* an isolated pair of neutral Be and Fe atoms, lowest electronic state found, relative to the separate atoms: scalar-relativistic PBE0 (remark: not checked against measurements) interaction energy ΔE_int at 0.35 Å 617.9 eV, interaction energy ΔE_int at 0.4 Å 437.9 eV, interaction energy ΔE_int at 0.45 Å 320.8 eV, interaction energy ΔE_int at 0.5 Å 240.0 eV, interaction energy ΔE_int at 0.6 Å 136.7 eV, interaction energy ΔE_int at 0.7 Å 77.75 eV
* pair of neutral Na and Ba atoms in vacuum, lowest-energy electronic solution found, vs. two non-interacting atoms: scalar-relativistic ωB97M-V (remark: not checked against measurements) interaction energy ΔE_int at 3 Å 0.314 eV, interaction energy ΔE_int at 3.25 Å -0.004 eV, interaction energy ΔE_int at 3.5 Å -0.160 eV
* an isolated pair of neutral Sn and Pb atoms, lowest electronic state found, relative to the separate atoms: scalar-relativistic ωB97M-V (remark: not checked against measurements) interaction energy ΔE_int at 0.4 Å 8872.3 eV, interaction energy ΔE_int at 0.45 Å 6225.5 eV, interaction energy ΔE_int at 0.5 Å 4525.0 eV, interaction energy ΔE_int at 0.6 Å 2556.1 eV, interaction energy ΔE_int at 0.7 Å 1487.6 eV, interaction energy ΔE_int at 0.8 Å 896.6 eV
* pair of neutral Ne and Tc atoms in vacuum, lowest-energy electronic solution found, vs. two non-interacting atoms: scalar-relativistic ωB97M-V (remark: not checked against measurements) interaction energy ΔE_int at 0.5 Å 867.4 eV, interaction energy ΔE_int at 0.6 Å 473.0 eV, interaction energy ΔE_int at 0.7 Å 268.7 eV, interaction energy ΔE_int at 0.8 Å 162.4 eV, interaction energy ΔE_int at 0.9 Å 103.8 eV, interaction energy ΔE_int at 1 Å 68.41 eV
* pair of neutral Na and Pb atoms in vacuum, lowest-energy electronic solution found, vs. two non-interacting atoms: scalar-relativistic r2SCAN (remark: not checked against measurements; lacks spin-orbit coupling, which matters here) interaction energy ΔE_int at 1.5 Å 15.35 eV, interaction energy ΔE_int at 1.6 Å 10.48 eV, interaction energy ΔE_int at 1.8 Å 4.728 eV, interaction energy ΔE_int at 2 Å 1.765 eV, interaction energy ΔE_int at 2.2 Å 0.183 eV, interaction energy ΔE_int at 2.4 Å -0.649 eV
* pair of neutral Si and S atoms in vacuum, lowest-energy electronic solution found, vs. two non-interacting atoms: scalar-relativistic CCSD(T) (remark: not checked against measurements) interaction energy ΔE_int at 1.6 Å -3.225 eV
* pair of neutral P and Cl atoms in vacuum, lowest-energy electronic solution found, vs. two non-interacting atoms: scalar-relativistic r2SCAN (remark: not checked against measurements) interaction energy ΔE_int at 0.15 Å 9224.5 eV, interaction energy ΔE_int at 0.2 Å 5321.8 eV, interaction energy ΔE_int at 0.25 Å 3346.2 eV, interaction energy ΔE_int at 0.3 Å 2272.1 eV, interaction energy ΔE_int at 0.35 Å 1651.8 eV, interaction energy ΔE_int at 0.4 Å 1202.1 eV
* pair of neutral Sb and Te atoms in vacuum, lowest-energy electronic solution found, vs. two non-interacting atoms: scalar-relativistic r2SCAN (remark: not checked against measurements) interaction energy ΔE_int at 2.4 Å -2.540 eV
* pair of neutral H and Ti atoms in vacuum, lowest-energy electronic solution found, vs. two non-interacting atoms: scalar-relativistic MP2 (remark: not checked against measurements) interaction energy ΔE_int at 0.25 Å 372.7 eV, interaction energy ΔE_int at 0.3 Å 256.4 eV, interaction energy ΔE_int at 0.35 Å 179.9 eV, interaction energy ΔE_int at 0.4 Å 128.2 eV, interaction energy ΔE_int at 0.45 Å 92.90 eV, interaction energy ΔE_int at 0.5 Å 68.39 eV
* pair of neutral Pt and Hg atoms in vacuum, lowest-energy electronic solution found, vs. two non-interacting atoms: scalar-relativistic PBE0 (remark: not checked against measurements) interaction energy ΔE_int at 0.45 Å 8147.6 eV, interaction energy ΔE_int at 0.5 Å 5648.3 eV, interaction energy ΔE_int at 0.6 Å 2933.7 eV, interaction energy ΔE_int at 0.7 Å 1642.0 eV, interaction energy ΔE_int at 0.8 Å 958.9 eV, interaction energy ΔE_int at 0.9 Å 579.2 eV
* pair of neutral Nb and Xe atoms in vacuum, lowest-energy electronic solution found, vs. two non-interacting atoms: scalar-relativistic MP2 (remark: not checked against measurements) interaction energy ΔE_int at 0.35 Å 8531.2 eV, interaction energy ΔE_int at 0.4 Å 5867.1 eV, interaction energy ΔE_int at 0.45 Å 4224.6 eV, interaction energy ΔE_int at 0.5 Å 3147.1 eV, interaction energy ΔE_int at 0.6 Å 1816.1 eV, interaction energy ΔE_int at 0.7 Å 1058.6 eV
* an isolated pair of neutral Ne and Pb atoms, lowest electronic state found, relative to the separate atoms: scalar-relativistic LDA (remark: not checked against measurements) interaction energy ΔE_int at 0.25 Å 7883.1 eV, interaction energy ΔE_int at 0.3 Å 5072.6 eV, interaction energy ΔE_int at 0.35 Å 3427.7 eV, interaction energy ΔE_int at 0.4 Å 2406.7 eV, interaction energy ΔE_int at 0.45 Å 1731.8 eV, interaction energy ΔE_int at 0.5 Å 1266.4 eV
* pair of neutral Ca and Zn atoms in vacuum, lowest-energy electronic solution found, vs. two non-interacting atoms: scalar-relativistic LDA (remark: not checked against measurements) interaction energy ΔE_int at 0.5 Å 1109.8 eV, interaction energy ΔE_int at 0.6 Å 583.5 eV, interaction energy ΔE_int at 0.7 Å 331.7 eV, interaction energy ΔE_int at 0.8 Å 202.8 eV, interaction energy ΔE_int at 0.9 Å 130.1 eV, interaction energy ΔE_int at 1 Å 85.07 eV
* pair of neutral La and Hf atoms in vacuum, lowest-energy electronic solution found, vs. two non-interacting atoms: scalar-relativistic ωB97M-V (remark: not checked against measurements) interaction energy ΔE_int at 0.4 Å 8573.9 eV, interaction energy ΔE_int at 0.45 Å 5906.9 eV, interaction energy ΔE_int at 0.5 Å 4211.7 eV, interaction energy ΔE_int at 0.6 Å 2292.4 eV, interaction energy ΔE_int at 0.7 Å 1304.8 eV, interaction energy ΔE_int at 0.8 Å 772.5 eV
* pair of neutral Mo and Xe atoms in vacuum, lowest-energy electronic solution found, vs. two non-interacting atoms: scalar-relativistic CCSD(T) (remark: not checked against measurements; less sure, as one determinant describes the pair poorly) interaction energy ΔE_int at 2.2 Å 3.288 eV
* pair of neutral Ar and Cd atoms in vacuum, lowest-energy electronic solution found, vs. two non-interacting atoms: scalar-relativistic r2SCAN (remark: not checked against measurements) interaction energy ΔE_int at 2.2 Å 1.970 eV, interaction energy ΔE_int at 2.4 Å 1.076 eV, interaction energy ΔE_int at 2.6 Å 0.592 eV, interaction energy ΔE_int at 2.8 Å 0.322 eV, interaction energy ΔE_int at 3 Å 0.171 eV, interaction energy ΔE_int at 3.25 Å 0.073 eV